Computed values

compound & symmetry & case & method & remark & formation energy relative to that of off-center C on Al's site, at the 1a Al site [eV] \\
\hline
Pd2Al3 & P-3m1 & rearranged defect that replaces one Al with C & DFT-PBEsol & not checked against measurements & -0.64 \\